Simulation summary

Calculations on antiperovskite Sr<sub>3</sub>GeO [Pnma, no. 62] with r2SCAN+rVV10 yield a bulk modulus B<sub>0</sub> of 51 GPa.
With r2SCAN+rVV10, we obtain for ZnLaBaTe<sub>3</sub> [Pnma, no. 62] a density of 6.12 g cm⁻³, a signed distance to the hull of all other phases (positive above) of 134 meV/atom, an E<sub>coh</sub> per atom of 4.06 eV/atom and a total density of states (TDOS) at E<sub>F</sub> of 0.35 per eV per atom.
Calculations on cubic Laves phase Ru<sub>2</sub>La with r²SCAN yield a density of 9.96 g cm⁻³, a signed distance to the hull of all other phases (positive above) of 62 meV/atom, an E<sub>coh</sub> per atom of 5.61 eV/atom and a total density of states (TDOS) at E<sub>F</sub> of 1.08 per eV per atom.
With r2SCAN+U, we obtain for MnTi2O6 [P42/mnm] a magnetization M of 0.00 μ_B/atom.
With r²SCAN, we obtain for Zn<sub>3</sub>Ni<sub>2</sub>Gd(21-31) surface [P6/mmm, no. 191] a WF of 3.90 eV.
Calculations on D019 SnFe<sub>3</sub>(10-10) surface with r²SCAN yield an E<sub>ads</sub>(H) from r2SCAN of -0.619 eV.
Calculations on Sc3InS [Pnma] with r2SCAN+rVV10 (remark: the magnetic order is undecided) yield a magnetization M of 0.15 μ_B/atom.
With evGW0, we obtain for ZnBaOTe [P6<sub>3</sub>mc, no. 186] a calculated band gap E<sub>g</sub> of 3.65 eV.
With r2SCAN+D4, we obtain for LiPH<sub>2</sub>S<sub>2</sub> [C2/m, no. 12] a shear modulus of elasticity of 6 GPa and a Young's modulus E of 16 GPa.
With r²SCAN, we obtain for the (012) surface of Co7Ge8NbTe8 [P1] (no spin) (remark: may be polar) a specific surface energy of 0.86 J m-2.
With RPBE, we obtain for the (010) surface of Nd3GeTe2 [Fddd] a H adsorption energy (RPBE) of 0.17 eV.
With r²SCAN, we obtain for Sc2Mg3Hg3 [P63/mcm] a shear modulus of elasticity of 27 GPa and a Young's modulus E of 69 GPa.